First-principles data

Ti3VIn2 in Amm2 was studied in GGA-PBEsol, where its magnetic moment equals 0.02 μB per atom.